Calculated properties

Task: estimate the PBEsol+DMFT result for neutral antisite Ga on the Co sublattice in BaCoGa₄ in Pmma, no. 51 (24-site supercell).
Answer: highest long-lived on-site d-electron moment in the paramagnetic (PM) phase 0.100 Bohr magnetons and max. instantaneous d moment 1.367 Bohr magnetons

Q: What does PBEsol+DMFT give for CoPd5As in P4/mmm?
A: The highest long-lived on-site d-electron moment in the paramagnetic (PM) phase is 1.932 Bohr magnetons and the max. instantaneous d moment is 2.022 Bohr magnetons.

Q: What does PBEsol+DMFT give for a neutral O vacancy (next to 2 V and 1 W) in O₈TiVW₂ in P2/m, no. 10 (24-site supercell) (remark: not the ground state)?
A: The highest long-lived on-site d-electron moment in the paramagnetic (PM) phase is 2.780 Bohr magnetons and the max. instantaneous d moment is 2.974 Bohr magnetons.

Q: What does PBEsol+DMFT give for the (101) face of Fe₂P₂Sr in I4/mmm, no. 139 (10.7-Å-thick slab)?
A: The highest long-lived on-site d-electron moment in the paramagnetic (PM) phase is 1.474 Bohr magnetons, the max. instantaneous d moment is 2.079 Bohr magnetons and the quasiparticle mass enhancement is 2.683.

Q: What does PBEsol+DMFT give for Y substituting for Ca in Ca₂Nb₂O₇ in Fd3̄m, no. 227 (sublattice concentration 1/8)?
A: The highest long-lived on-site d-electron moment in the paramagnetic (PM) phase is 0.208 Bohr magnetons and the max. instantaneous d moment is 1.368 Bohr magnetons.

Task: estimate the PBEsol+DMFT result for Zr substituting for Hf in Au₄HfMn in P4/mmm, no. 123 (sublattice concentration 1/4).
Answer: highest long-lived on-site d-electron moment in the paramagnetic (PM) phase 3.911 Bohr magnetons and max. instantaneous d moment 3.996 Bohr magnetons

Task: estimate the PBEsol+DMFT result for a neutral Fe vacancy (10-fold site) in Fe₃GeTe₂ in P6₃/mmc, no. 194 (36-site supercell).
Answer: highest long-lived on-site d-electron moment in the paramagnetic (PM) phase 2.411 Bohr magnetons and max. instantaneous d moment 2.662 Bohr magnetons

Task: estimate the PBEsol+DMFT result for Nb₃Pt₂Ti₃ in R32, no. 155.
Answer: highest long-lived on-site d-electron moment in the paramagnetic (PM) phase 0.112 Bohr magnetons, max. instantaneous d moment 1.751 Bohr magnetons and quasiparticle mass enhancement 1.125

Task: estimate the PBEsol+DMFT result for neutral antisite Mn on the Ir sublattice in AlIrMn₂ in F4̄3m, no. 216 (32-site supercell).
Answer: highest long-lived on-site d-electron moment in the paramagnetic (PM) phase 3.563 Bohr magnetons and max. instantaneous d moment 3.732 Bohr magnetons

Q: What does PBEsol+DMFT give for Ge substituting for Si in NiSiP2 in P3m1 (1 in 9)?
A: The highest long-lived on-site d-electron moment in the paramagnetic (PM) phase is 0.077 Bohr magnetons and the max. instantaneous d moment is 1.014 Bohr magnetons.

Task: estimate the PBEsol+DMFT result for Hf substituting for Zr in half-Heusler ZrPdGe in F-43m (1 in 8).
Answer: highest long-lived on-site d-electron moment in the paramagnetic (PM) phase 0.000 Bohr magnetons and max. instantaneous d moment 0.848 Bohr magnetons

Task: estimate the PBEsol+DMFT result for H₄OV₂ in C2/m, no. 12.
Answer: highest long-lived on-site d-electron moment in the paramagnetic (PM) phase 0.471 Bohr magnetons, max. instantaneous d moment 1.872 Bohr magnetons and quasiparticle mass enhancement 1.598

Q: What does PBEsol+DMFT give for Al₄Fe₃ in C2/m, no. 12?
A: The highest long-lived on-site d-electron moment in the paramagnetic (PM) phase is 1.456 Bohr magnetons and the max. instantaneous d moment is 2.100 Bohr magnetons.

Q: What does PBEsol+DMFT give for neutral antisite As on the Co sublattice in AsCoS in Pmn2₁, no. 31 (24-site supercell)?
A: The highest long-lived on-site d-electron moment in the paramagnetic (PM) phase is 0.153 Bohr magnetons and the max. instantaneous d moment is 1.322 Bohr magnetons.

Task: estimate the PBEsol+DMFT result for L10 MnNi.
Answer: highest long-lived on-site d-electron moment in the paramagnetic (PM) phase 3.531 Bohr magnetons and max. instantaneous d moment 3.683 Bohr magnetons

Task: estimate the PBEsol+DMFT result for the (010) face of BFe₂Ni in Pnma, no. 62 (9.8-Å-thick slab).
Answer: highest long-lived on-site d-electron moment in the paramagnetic (PM) phase 2.423 Bohr magnetons and max. instantaneous d moment 2.653 Bohr magnetons